RuPo$_{2}$ [Pa$\bar{3}$] by DFT-r2SCAN -> total magnetic moment per atom 0.00 μ_B/atom
TiW$_{4}$Si$_{3}$ [I4/mcm] by DFT-r2SCAN -> total magnetic moment per atom 0.00 μ_B/atom
OsBe$_{2}$ [I4/mmm] by DFT-r2SCAN -> total magnetic moment per atom 0.00 μ_B/atom
Ni3PdAs4 [P-3m1] by DFT-r2SCAN -> total magnetic moment per atom 0.00 μ_B/atom
CrWO4 [P-421m] by DFT-HSE06 -> total magnetic moment per atom 0.00 μ_B/atom
Fr$_{4}$SF$_{2}$ [Cmmm] by r²SCAN+rVV10 -> total magnetic moment per atom 0.00 μ_B/atom
AgHg2GaTe4 [Pc] by r²SCAN+rVV10 -> total magnetic moment per atom 0.00 μ_B/atom
Al$_{3}$AsS$_{3}$ [Cm] by r²SCAN+rVV10 -> total magnetic moment per atom 0.00 μ_B/atom
CuNi8F24 [Pmmm] by DFT-r2SCAN -> total magnetic moment per atom 0.27 μ_B/atom
Ag$_{3}$PTe$_{4}$ [Pmn2$_{1}$] by r²SCAN+rVV10 -> total magnetic moment per atom 0.00 μ_B/atom
Be$_{7}$SiN$_{6}$ [P$\bar{3}$m1] by DFT-r2SCAN -> total magnetic moment per atom 0.00 μ_B/atom
InTaO$_{3}$ [R$\bar{3}$] by DFT-r2SCAN -> total magnetic moment per atom 0.00 μ_B/atom
K4In4Ge19 [P-43n] by DFT-r2SCAN -> total magnetic moment per atom 0.00 μ_B/atom
Cd$_{4}$BeTe$_{5}$ [I$\bar{4}$] by r²SCAN+rVV10 -> total magnetic moment per atom 0.00 μ_B/atom
NdTiNbO6 [P3] by DFT-r2SCAN (remark: 4f moments left out) -> total magnetic moment per atom 0.00 μ_B/atom
Sr$_{3}$Ti$_{2}$TaO$_{9}$ [P$\bar{3}$c1] by DFT-r2SCAN (remark: the magnetic order is undecided) -> total magnetic moment per atom 0.00 μ_B/atom
Na$_{3}$Sc$_{2}$Se$_{3}$ [R$\bar{3}$m] by DFT-r2SCAN -> total magnetic moment per atom 0.00 μ_B/atom
1T-niobium(IV) sulfide [P$\bar{3}$m1] by vdW-DF-cx -> total magnetic moment per atom 0.00 μ_B/atom
Ra$_{3}$Ac(BO$_{3}$)$_{3}$ [R$\bar{3}$] by DFT-r2SCAN -> total magnetic moment per atom 0.00 μ_B/atom
Fe$_{2}$CrW$_{2}$N$_{5}$ [R3m] by DFT-r2SCAN -> total magnetic moment per atom 0.30 μ_B/atom
TlAuO$_{2}$ [Imma] by DFT-r2SCAN -> total magnetic moment per atom 0.00 μ_B/atom
B20 CoGe [P213] by DFT-r2SCAN -> total magnetic moment per atom 0.00 μ_B/atom
MgNb$_{2}$O$_{4}$ [Pnnm] by DFT-HSE06 -> total magnetic moment per atom 0.00 μ_B/atom
Ba$_{2}$PbBiO$_{6}$ [R$\bar{3}$] by r²SCAN+rVV10 -> total magnetic moment per atom 0.00 μ_B/atom